{"formula": "the aqueous cleavage of the Si-Ge bond of SiH2(OH)-GeH3 (a cluster model of SiGe) by F⁻ with NH4⁺", "case": "3 further explicit waters, etchant at 1 mol/L, its parts already together, associative path", "xc": "ωB97M-V/C-PCM//B3LYP-D4", "remark": "this method missed its lab check", "complexation free energy at 25 °C (reactant complex minus separated reactants) [kJ/mol]": 19.1, "ΔG‡(TS1) vs. separated reactants (Si–F formation, 25 °C) [kJ/mol]": 39.7, "relative free energy ΔG of the adduct IM1 at 25 °C (separated reactants taken as zero) [kJ/mol]": 28.3, "G(TS2) − G(separated reactants) for the Si–Ge bond-breaking step at 25 °C [kJ/mol]": 32.1, "ΔG of the second intermediate vs. separated reactants (bond broken, new group bound to the center, 25 °C) [kJ/mol]": 19.2, "free energy of the third activated complex (H transfer) relative to the sum of the individual reactant free energies at 25 °C [kJ/mol]": 18.9}
{"formula": "amorphous indium-zinc oxide (2:1 In:Zn)", "case": "In atom (with a share of the trapped electrons; neighbours O at 2.14, 2.15, 2.15 and 2.21 Å; nearest metal In at 2.73 Å; 2.3 Å from the defect) at an O vacancy holding one H (charge -1; as H on metal; the missing O was bonded to 3 In; nearest metals In at 1.7 Å, In at 2.3 Å, In at 2.5 Å, In at 3.0 Å and In at 3.0 Å)", "xc": "r2SCAN", "remark": "such values missed their lab check, which had only other elements; a learned potential made the glass; the structure isn't a minimum in HSE06; it may ionize in a larger cell; metals trap two of the electrons, and in HSE06 such forms are almost never as stable as charge +1", "nuclear quadrupole interaction constant C_Q(¹¹⁵In) [MHz]": -233, "quadrupole asymmetry parameter η": 0.40}
{"formula": "AlSb (F-43m) with Mg on 1.56% of the Al sites (2.7×10²⁰ cm⁻³)", "case": "periodic array of neutral dopants, at the undoped r2SCAN+rVV10 lattice, no spin-orbit coupling", "xc": "r2SCAN", "remark": "the same calculation in HSE06 missed its lab check", "hole optical mass from rigid-band filling of the pure host to the same carrier concentration [m_e]": 0.400, "rigid-band unscreened plasma energy of the pristine host at equal hole density [eV]": 0.960}
{"formula": "amorphous In-Ga-Zn oxide (In:Ga:Zn = 2:1:3)", "case": "Ga atom (bonded to 4 O; 3.53 Å from the defect) at interstitial H (charge +1; as a hydroxyl; nearest metals In at 2.7 Å, In at 2.8 Å, Zn at 2.8 Å, Zn at 2.8 Å and Ga at 3.1 Å)", "xc": "HSE06 on r2SCAN geometries", "remark": "such values missed their lab check; a learned potential made the glass; includes a lasting rearrangement of the glass", "⁷¹Ga quadrupolar coupling constant C_Q [MHz]": 16.4}